First-principles data

According to r2SCAN+rVV10, the (123) surface of AgZnPS4 (I-4) has a surface energy of 0.5 J/m².
According to r2SCAN+rVV10, In5Rb9As8 (#68) has a shear modulus of 11 GPa and a Young's modulus of 28 GPa.
According to Boltzmann equation in r2SCAN, Tm6SeO12 (#148) has a share of the lattice thermal conductivity that is tunnelling between modes at 300 K by the Boltzmann equation in r2SCAN of 6.00 %, a ratio of the best direction's lattice thermal conductivity to the worst's at 300 K by the Boltzmann equation in r2SCAN of 1.14, a lattice thermal conductivity in its worst direction at 300 K by the Boltzmann equation in r2SCAN of 5.45 W/(m K), a mean width of the phonons, as a share of their frequency, at 300 K by the Boltzmann equation in r2SCAN of 1.70 % and a mean lattice thermal conductivity in r2SCAN at 300 K of 5.71 W/(m K).
At the HSE06 level, Si2OS3 (#162) shows a calculated least direct gap of 5.00 eV.